DFT results

According to r²SCAN+rVV10, an isolated slab with 2 metal-atom layers built from bulk P21/c Hf0.5Zr0.5O2 in the (-111) orientation (clean surfaces, Hf and Zr occupying alternate lattice planes) (remark: not checked against measurements) has a ⟨dM–O⟩ for μ_2-O at the higher-E_vac surface of 1.97 Å, an average Bader charge of 2-fold cation-coordinated oxygen at the higher-vacuum-level surface of -1.21 e, a ⟨dM–O⟩ for μ_3-O at the higher-E_vac surface of 2.15 Å, an average Bader charge of 3-fold cation-coordinated oxygen at the higher-vacuum-level surface of -1.34 e, a ⟨dM–O⟩ for μ_4-O at the higher-E_vac surface of 2.20 Å and an average Bader charge of 4-fold cation-coordinated oxygen at the higher-vacuum-level surface of -1.35 e.

According to r²SCAN+rVV10, an isolated slab with 8 metal-atom layers built from bulk P21/c HfO2 in the (110) orientation (1x2 slab supercell without adsorbates) (remark: not checked against measurements) has an average bond length of 2-fold coordinated surface O of 1.98 Å, an average Bader charge of surface O_2c of -1.25 e, an average bond length of 3-fold coordinated surface O of 2.10 Å and an average Bader charge of surface O_3c of -1.31 e.

At the r²SCAN+rVV10 level, an isolated slab with 5 metal-atom layers built from bulk P21/c ZrO2 in the (110) orientation (zero adsorbate coverage) (remark: not checked against measurements) shows a ⟨dM–O⟩ for μ_2-O at the higher-E_vac surface of 2.02 Å, an average Bader charge of 2-fold cation-coordinated oxygen at the higher-vacuum-level surface of -1.26 e, a ⟨dM–O⟩ for μ_3-O at the higher-E_vac surface of 2.18 Å and an average Bader charge of 3-fold cation-coordinated oxygen at the higher-vacuum-level surface of -1.34 e.

At the r²SCAN+rVV10 level, a freestanding (001)-oriented film of θ-phase Al2O3 (C2/m, 6 cation layers thick) (indexing cell 11.8 × 2.9 × 5.6 Å, biaxial strain: +2%, adsorbates: none) (remark: not checked against measurements) shows an average bond length of 2-fold coordinated surface O of 1.67 Å, an average Bader charge of surface O_2c of -1.61 e, an average bond length of 3-fold coordinated surface O of 1.85 Å and an average Bader charge of surface O_3c of -1.67 e.

According to r²SCAN+rVV10, a free-standing brookite TiO2 nanosheet with (100) faces and 2 cation layers (clean slab, indexed to a 9.2 × 5.4 × 5.1 Å bulk cell) (remark: not checked against measurements; the film left that phase as it relaxed, and what it became depends on the search) has an average bond length of 2-fold coordinated surface O of 1.81 Å, an average Bader charge of surface O_2c of -1.05 e, an average bond length of 3-fold coordinated surface O of 1.98 Å and an average Bader charge of surface O_3c of -1.19 e.

At the r²SCAN+rVV10 level, an unsupported ultrathin film of rutile-phase SnO2 (P42/mnm) consisting of 8 cation planes parallel to (001) (zero adsorbate coverage) (remark: not checked against measurements) shows an average bond length of 2-fold coordinated surface O of 2.04 Å and an average Bader charge of surface O_2c of -1.17 e.